YRh4Si2 (P42/mnm); optB88-vdW; density of states N(E) averaged over approximately E_F ± 0.4 eV: 0.650 states/eV per atom
Mo4W2C5Si (No. 156); r2SCAN+SOC; density of states N(E) averaged over approximately E_F ± 0.4 eV: 0.323 states/eV per atom